We ran r²SCAN-D4//ωB97X-D3(BJ) on dissociative electron attachment to gas-phase TiCl3(OCH2CF3) producing TiCl3⁻ and OCH2CF3 (remark: not checked against measurements) and found that its thermodynamic threshold energy at 0 K is 2.29 eV.

When the jump of one solute Zn atom into a neighboring Al vacancy in Al [Fm-3m] (2.83 Å jump with fractional vector 0, 0.5, 0.5) is calculated with LAK + a wind-force scattering model (remark: the same calculation in r2SCAN missed its lab check), the K (= Z*w·ρ, j ∥ jump direction, negative along the electron flow) is -61 μΩ·cm.

We ran B2GP-PLYP-D3(BJ)//ωB97X-D3(BJ) on the gas-phase bond fission of C2H3F yielding C2H3 + F (parent molecule: fluoroethylene) (remark: not checked against measurements) and found that its bond dissociation energy (BDE) at 0 K is 5.25 eV.

When a 3-atom Ti cluster on bare β-Mo2N(001) (lowest form found, unreacted with the surface) is calculated with RPBE (remark: the same calculation in r2SCAN+rVV10 missed its lab check), the energy released per atom when isolated adatoms aggregate into the cluster (positive if exothermic) is 0.47 eV, the formation energy per atom relative to the bulk metal is 0.50 eV and the per-atom atomisation energy of the adsorbed cluster into gas-phase atoms, leaving the clean slab is 4.31 eV.

When the gas-phase dissociation GaH2(AsH3) → GaH(AsH3) + H is calculated with r²SCAN-D4//ωB97X-D3(BJ) (remark: not checked against measurements), the bond dissociation energy (BDE) at 0 K is 2.04 eV.

When an O atom (in C3H5O; bonded to C, and to Ir of the surface) of reacted EtCOOH (split into C3H5O (on Ir and O) and OH (on Ir)) on (2×2) phase of fcc-site O on Ir(111) at 1/4 ML coverage (adsorption density 0.98 nm⁻²) is calculated with PBEsol ΔSCF on r²SCAN+rVV10 geometries (remark: its lab check passed, but had no case like this; other products may be lower), the O 1s core-electron binding energy (CEBE) from EF on a scale anchored to one measured line is 531.25 eV.

We ran LAK + Boltzmann transport with a constant mean free path on La2Ir7 [R-3m, no. 166] (DFT-r2SCAN optimised crystal structure) (remark: the same calculation in r2SCAN missed its lab check) and found that its low-field ordinary Hall constant at 295 K for a field applied along the a direction (positive if hole-like) is 2.05 ×10⁻¹⁰ m³/C, its RH (ordinary, B → 0, B ∥ c, T = 295 K, negative if electron-like) is 2.24 ×10⁻¹⁰ m³/C and its ordinary ⟨RH⟩ (295 K, B → 0, orientation average) is 2.11 ×10⁻¹⁰ m³/C.

We ran transition-state theory on r²SCAN+rVV10 on the reaction O-H* + MoO2Cl2 → O-MoO2Cl* + HCl at a full inhibitor layer of butyl(dimethylamino)dimethylsilane (bound by SiMe2(nBu)(NMe2) + H* → SiC6H15* + C2H7N; 2.7 per nm²), less one molecule per cell, on amorphous Al2O3 with 7.2 OH/nm² (1.11 nm² surface unit cell, gas-phase pressure of 10 Pa) (remark: not checked against measurements; one patch of a glass that a learned potential made; the reference layer relaxed to a lower form; the slab has a lower form; with estimated vibrations) and found that its base-10 logarithm of the per-site net rate in s⁻¹ at 250 °C, assuming no competing reactions is 0.9, its base-10 logarithm of the per-site net rate in s⁻¹ at 400 °C, assuming no competing reactions is 0.4 and its base-10 logarithm of the per-site net rate in s⁻¹ at 550 °C, assuming no competing reactions is 0.2.

When TiCl4 adsorbed on Mo(110) (clean surface) (1.12 nm² surface unit cell, gas-phase pressure of 10 Pa) is calculated with transition-state theory on r²SCAN+rVV10 (remark: the adsorbed molecule has a nearly broken bond), the lg θeq for molecular adsorption at 250 °C, with no reactions considered is 0.0.

We ran ωB97X-D3(BJ) on gaseous GaCl2(OPh)⁻ (doublet, anion of: dichloro(phenoxo)gallium) and found that its Ga Hirshfeld charge is 0.24 e, its Hirshfeld charge on each Cl atom is -0.36 e, its Hirshfeld charge on the phenoxo ligand is -0.52 e, its Ga Hirshfeld spin population is 0.73, its per-atom Cl Hirshfeld spin population is 0.11 and its Hirshfeld spin population on the phenoxo ligand is 0.06.

When gaseous NHBr (name: bromohydridonitrogen) is calculated with ωB97X-D3(BJ), the r(N-H) is 1.028 Å, the r(N-Br) is 1.817 Å and the θ(Br–N–H) is 103 deg.

We ran r²SCAN + a Boltzmann size-effect model on orthorhombic ScRuSi (monocrystalline with (101) top facet, current flow along [010], zero surface specularity) (remark: not checked against measurements; its bulk resistivity comes from a calculation that missed its lab check) and found that its electrical resistivity at T = 295 K for a square cross-section interconnect line with 5 nm width is 58.1 μΩ·cm, its electrical resistivity at T = 295 K for a square cross-section interconnect line with 10 nm width is 51.2 μΩ·cm and its electrical resistivity at T = 295 K for a square cross-section interconnect line with 20 nm width is 48.0 μΩ·cm.

We ran r²SCAN with HSE06 band edges on La on Sc's site in ScAl7N8 [Cm] (an ordered alloy, in the growth that favours it most, with chemical potentials relative to the elements of -0.42 eV for La and -1.7 eV for Sc) (remark: the host itself is unstable; the chemical potentials are unsure; not checked against measurements) and found that its formation energy (charge 0, Fermi level at VBM) is 2.26 eV, its formation energy (charge -1, Fermi level at VBM) is 7.77 eV, its formation energy (charge -2, Fermi level at VBM) is 13.55 eV and its formation energy with the Fermi level at midgap is 2.26 eV.

We ran CCSD(T)//ωB97X-D3(BJ) on the gas-phase reaction SiHCl3 + N2H4 → SiHCl2NHNH2 + HCl and found that its ΔH of reaction at 298 K is 16.4 kJ/mol.

When interstitial F next to interstitial F in 4H-SiC [P63mc] (4H polytype, charge -1, spin 1/2, about Cs symmetry, nucleus: Si with 4 C at 1.85 to 1.89 Å, 4.36 Å from the atom with the most spin, mean of 2 alike) is calculated with r²SCAN on HSE06 geometries (remark: this charge is never the stable one), the Voronoi atomic spin population ρ is 0.012 electrons.

We ran DFT (r2SCAN) on α-In2Se3-like monolayer Ga2S3 (relaxed from an initially polar configuration at a biaxial strain of -2%, lower cations in fourfold and upper cations in sixfold coordination) (remark: not checked against measurements) and found that its unit-cell parameter is 3.536 Å, its thickness between the outermost atomic planes is 5.97 Å, its height of the middle anion above the metals' mean is 0.315 Å, its 2D electric polarization along the upward surface normal is -14.46 pC/m, its vacuum-to-vacuum electrostatic potential step (top minus bottom) is -1.634 V and its mean in-plane 2D stress (positive if tensile) is -3.47 N/m.

We ran RPBE + Boltzmann transport with electron-phonon scattering on Nb2C [P-3m1] (remark: the same calculation in r2SCAN missed its lab check; the lattice has imaginary phonons at 295 K in one or more functionals) and found that its a-axis phonon-limited resistivity at 295 K is 35.0 μΩ·cm, its c-axis phonon-limited resistivity at 295 K is 30.8 μΩ·cm, its phonon-limited resistivity 3/Tr(σ) at 295 K is 33.5 μΩ·cm and its electron mean free path λ at 295 K, from the ρλ product and the phonon-limited resistivity is 6.74 nm.

When the gas-phase dissociative electron attachment e⁻ + ZrCp(OH)2 → ZrCp(OH) + OH⁻ is calculated with ωB97M-V//ωB97X-D3(BJ) (remark: not checked against measurements), the thermodynamic threshold energy at 0 K is 3.80 eV.

When polar orthorhombic (Pca21) ZrO2 with Co on 6.25% of the cation sites and compensating vacancies on 3.12% of the O sites (stress-free, one quasi-random Zr30Co2O62 cell, single domain, axis 1 the long one and 3 along the polarization as counted from fluorite) is calculated with r²SCAN+rVV10 (remark: not checked against measurements), the piezoelectric coefficient e33 is -1.31 C/m², the piezoelectric coefficient e31 is -1.38 C/m², the piezoelectric coefficient e32 is -1.83 C/m², the piezoelectric coefficient e15 is -0.20 C/m² and the piezoelectric coefficient e24 is 0.63 C/m².

We ran r²SCAN+rVV10 on an O atom (in CO; bonded to C) of reacted Co(CO)3(NO) (split into C2CoNO3 (on Co and Si) and CO (on Co)) on clean Si-Co-Si trilayer-terminated CoSi2(111) (adsorption density 0.91 nm⁻²) (remark: other products may be lower) and found that its r(O-C) is 1.15 Å and its height h above the top non-H atom of the adsorbate-free slab is 2.6 Å.

When the ligand dissociation step Al(N(CH3)2)F_ads → AlF_ads + N(CH3)2_ads on the Al-terminated RuAl(100) slab is calculated with r²SCAN+rVV10//rev-vdW-DF2 (remark: the same calculation in rev-vdW-DF2 missed its lab check), the forward barrier Ea,fwd, referenced to the adsorbed reactant is 1.30 eV.

When the gas-phase dissociation TiCl2(NEtMe) → TiCl(NEtMe) + Cl is calculated with r²SCAN-D4//ωB97X-D3(BJ) (remark: not checked against measurements), the bond dissociation energy (BDE) at 0 K is 4.97 eV.

When the gas-phase electron-impact dissociative ionization e + SiH2(AsH3) → SiH(AsH3)⁺ + H + 2e is calculated with r²SCAN-D4//ωB97X-D3(BJ) (remark: not checked against measurements), the thermodynamic threshold energy at 0 K is 10.19 eV.

We ran ωB97M-V//ωB97X-D3(BJ) on gas-phase cleavage of the La⁺–F bond in LaF⁺ to give La⁺ and F (remark: not checked against measurements; an atom's spin-orbit lowering may be too small) and found that its energy of dissociation at 0 K is 6.65 eV.